DFT results

## Ba2 Ga1 N1 Sn1 (P2₁/m, #11), start: HSE06
G0W0@HSE06 results
minimum direct G0W0 band gap (HSE06 starting point): 0.83 eV
excess of the smallest direct quasiparticle bandgap over the fundamental one in one-shot GW from HSE06: 0.54 eV

## ScInSe2 (R-3m), start: HSE06
G0W0@HSE06 results
minimum direct G0W0 band gap (HSE06 starting point): 1.95 eV
excess of the smallest direct quasiparticle bandgap over the fundamental one in one-shot GW from HSE06: 1.05 eV

## Ag1 Ge1 P3 Si1 (Cm, #8), start: HSE06
G0W0@HSE06 results
minimum direct G0W0 band gap (HSE06 starting point): 0.57 eV
excess of the smallest direct quasiparticle bandgap over the fundamental one in one-shot GW from HSE06: 0.06 eV

## Ag2SnTe2Se (Cmc21), start: HSE06
G0W0@HSE06 results
minimum direct G0W0 band gap (HSE06 starting point): 0.66 eV
excess of the smallest direct quasiparticle bandgap over the fundamental one in one-shot GW from HSE06: 0.00 eV